Computed values

[DFT-HSE06] indium gallium zinc oxide (InGaZnO4) in No. 10, Si_Ga–Zn_Ga center, Ga and Zn ordered in rows, charge +1, spin 1/2, about C1 symmetry, nucleus: In with 6 O at 2.16 to 2.23 Å, 4.63 Å from the atom with the most spin: quadrupolar coupling constant C_Q of ¹¹⁵In = 185 MHz, EFG asymmetry parameter η = 0.49, net spin within the atom's Voronoi cell = 0.000 electrons, s contribution to the site's PAW-sphere spin magnetisation = -0.001 electrons
[PBEsol on HSE06 geometries] bixbyite In2O3 in Ia-3, Ca on In's site, charge 0, spin 1/2, on the In site with 6 O at a mean 2.18 Å, about C1 symmetry, nucleus: In with 5 O at 2.08 to 2.21 Å, 2.53 Å from the atom with the most spin (remark: a lower, rearranged state exists): quadrupolar coupling constant C_Q of ¹¹⁵In = 95.7 MHz, net spin within the atom's Voronoi cell = -0.002 electrons